Compound & Space group & Theory & Thermal pressure at 300 K (a) [MPa/K] & Thermal pressure at 300 K (b) [MPa/K] & Thermal pressure at 300 K (c) [MPa/K] \\
\hline
NbP & I4₁md & DFT-r2SCAN & 3.3 & 3.3 & 3.0 \\